DFT results

When face-centered cubic Cu(110) with one adsorbed O atom in each surface cell (slab supercell with a 108 Å² surface area per side) is calculated with r2SCAN + Boltzmann transport (remark: this method missed its lab check), the non-specularity 1 − p of electron scattering (0 if specular) is 0.395, the current-direction-averaged slope of film resistivity versus inverse thickness per surface, thick-film limit is 5.20 μΩ cm nm, the (ρ − ρ_bulk)·d per surface of a thick film, current parallel to [1-10] is 4.47 μΩ cm nm, the (ρ − ρ_bulk)·d per surface of a thick film, current parallel to [001] is 5.93 μΩ cm nm, the diffuse-scattering cross-section of a single defect is 31.0 Å² and the defect contribution to resistivity times film thickness, relative to the clean surface and normalized to 1 defect/nm² is 4.07 μΩ cm nm.
When subsurface interstitial O under the Al-terminated Al3Ta(110) surface (the most weakly bound atom of an adsorbed layer of 4.3 O atoms/nm² (3 per cell), with the others left on the surface, most stable site 2.15 to 5 Å deep) is calculated with rev-vdW-DF2, the height h of O above the top atoms of the bare surface is -3.85 Å, the distance between O and the closest Al atom is 1.95 Å, the distance between O and the closest Ta atom is 2.12 Å, the distance from O to its nearest O neighbor in the adlayer is 5.31 Å and the Bader charge on O is -1.85 e.
We ran optB88-vdW//rev-vdW-DF2 on the CH3NH2/TiSi2(021) adsorption system (C49 phase, Si outermost layer, axes ordered a < c < b) (remark: the same calculation in rev-vdW-DF2 missed its lab check) and found that its adsorption energy, with more negative values meaning stronger binding is -1.00 eV and its energy of formation from CH4(g), NH3(g) and H2(g) is 0.03 eV.
When the reaction MoOCl4 → MoOCl3* + Cl* at a full inhibitor layer of acetic acid (bound by AcOH → C2H3O* + O* + ½ H2; 3.9 per nm²), less one molecule per cell, on Mo(110) (clean surface) (1.54 nm² supercell) is calculated with r2SCAN+rVV10 (remark: not checked against measurements), the reaction energy to the adsorbed products, relative to the separated reactants is -4.40 eV.
When bis(ethylcyclopentadienyl)ruthenium adsorbed on a full inhibitor layer of (diethylamino)trimethylsilane (bound by SiMe3(NEt2) + H* → SiC3H9* + C4H11N; 2.8 per nm²) on a-SiO2 slab with 4.1 surface OH per nm² (1.45 nm² supercell) is calculated with r2SCAN+rVV10 (remark: not checked against measurements; one patch of a glass that a learned potential made; the slab has a lower form), the molecular adsorption energy (negative if bound) is -0.61 eV.
When a van der Waals heterostructure of monolayer MoSe2 on polar monolayer In2S3 (α-In2Se3 structure) (2×2 overlayer on a (√3×√3)R30° polar substrate strained to fit, tetrahedral side up, substrate P↑ (toward MoSe2)) is calculated with r2SCAN+rVV10 (remark: not checked against measurements), the valence band maximum relative to the vacuum above (at K in the supercell's folded zone) is -5.583 eV, the VBM weight on layer 1 from the bottom is 0.00 %, the VBM weight on layer 2 from the bottom is 100 %, the conduction band minimum relative to the vacuum above (at K in the supercell's folded zone) is -3.999 eV, the CBM weight on layer 1 from the bottom is 0.00 % and the CBM weight on layer 2 from the bottom is 100 %.
When polar orthorhombic (Pca21) ZrO2 with Y on 12.5% of the cation sites and F on 6.25% of the anion sites (zero external stress, one Zr28Y4O60F4 SQS supercell, one domain, index 1 for the long axis and 3 for the polar axis, pointing along P relative to fluorite) is calculated with LDA (remark: not checked against measurements), the piezoelectric coefficient d33 is -3.1 pm/V, the piezoelectric coefficient d31 is -0.2 pm/V, the piezoelectric coefficient d32 is -2.3 pm/V, the piezoelectric coefficient d15 is -1.1 pm/V, the piezoelectric coefficient d24 is 8.9 pm/V and the piezoelectric strain coefficient d33,f of a laterally clamped film, along c is -4.07 pm/V.
We ran RPBE//r2SCAN+rVV10 on the etch step *Zr + *OH + HBr(g) → *Zr-Br + H2O(g) (HBr turning OH into H2O; once the site has reacted with 1 HBr) on bare monoclinic ZrO2(-111) (1.33 nm² cell) (remark: not checked against measurements; other bonds change too) and found that its reaction energy ΔE = E(separated products) − E(separated reactants), best site found is -0.24 eV.
When the gas-phase abstraction Ru(EtCp)2 + OH → Ru(cyclo[C(CH2CH2)CHCHCHCH])(EtCp) + H2O is calculated with ωB97X-D3(BJ), the doublet TS entropy relative to isolated reactants (T = 298 K, p = 1 bar) is -144.6 J/(mol K) and the ZPE correction to the doublet barrier height measured from the isolated reactants is -4.1 kJ mol⁻¹.
When the hcp Ru(0001) / Al3-terminated C15 Al2La(111) junction (listed from the bottom up, matched at 13:3 surface cells, strained by up to 1.1%, each crystal's close-packed rows turned from the last one's by 16°) is calculated with PBEsol + Landauer transport (remark: the same calculation in r2SCAN missed its lab check on sharp joins of pure metals; an idealized interface), the resistance-area product is 2.84 fΩ m², the mean electron reflection probability for incidence from the lower Ru is 85.5 %, the mean interface reflection probability for electrons from the upper Al2La is 50.6 % and the Landauer G/A is 0.2401 ×10¹⁵ S/m².
When a 6-atom indium cluster on oxygen-covered Ru(0001) (1/4 monolayer, hcp hollows, 2×2) (non-reacted adsorption configuration) is calculated with PBEsol (remark: the same calculation in r2SCAN+rVV10 missed its lab check; a larger cell may hold a lower, longer shape), the energy of the heaped or upright form less the flat-lying form is 0.74 eV.
We ran ωB97M-V//ωB97X-D3(BJ) on gaseous C3H3N2 (SMILES C1=CN=C[N]1) (remark: not checked against measurements) and found that its electron affinity (adiabatic) is 2.52 eV.
We ran LC-ωPBE-D3(BJ)/SMD//B3LYP-D4 with no outer waters and a literature proton hydration energy on [Ru(C4H5O6)(H2O)4]2+ = [Ru(C4H4O6)(H2O)4]+ + H+ (aqueous) (ligand, in any protonation state: L-tartrate) (remark: the same calculation in ωB97M-V/SMD missed its lab check; the method's mean absolute error on like measurements is 4.1 log units) and found that its acid ionization constant (pK_a) at 25 °C is -4.5.
We ran r²SCAN on an O atom (bonded to 2 In and 1 Zn; 3.70 Å from the defect) at interstitial H (charge +1; as a hydroxyl; nearest metals Zn at 2.4 Å, Zn at 2.4 Å, Zn at 2.6 Å, Zn at 2.7 Å and Zn at 2.7 Å) in a-In-Zn-O (cation ratio In:Zn = 1:5) (remark: not checked against measurements; a learned potential made the glass; without the cell's charged background, about 0.2 eV higher per unit of positive charge; with the core hole its sign may differ) and found that its ΔE_B(O 1s, initial state) with respect to the pristine-film O average is -0.44 eV and its initial-state O 1s core-level binding energy shift relative to the same atom in the defect-free structure is 0.13 eV.
When Ta substituting for Zr in free-standing monolayer 1T-ZrSe2 is calculated with HSE06 (remark: such sites, shapes and spins missed their lab check), the N_↑ − N_↓ (q = +1) is 0.0 μB, the nearest-neighbour Ta–Se distance in charge state +1 is 2.56 Å, the Bader charge of Ta for the defect in charge state +1 is 2.05 e, the N_↑ − N_↓ (q = 0) is 1 μB, the nearest-neighbour Ta–Se distance in charge state 0 is 2.61 Å and the Bader charge of Ta for the defect in charge state 0 is 1.92 e.
We ran HSE06 (partly with r2SCAN force constants) + T-matrix and Boltzmann transport on the point defect Li_Al in α-Al2O3 (-2 charge state, 1 × 10²⁰ defects per cm³, excluding phonon scattering by free carriers) (remark: the same calculation in r2SCAN missed its lab check on dopants that give free carriers; the defect's scattering is probably a little low) and found that its phonon thermal conductivity normal to the c-axis at 300 K is 32.9 W m⁻¹ K⁻¹ and its lattice thermal conductivity along the c axis at 300 K is 34.6 W m⁻¹ K⁻¹.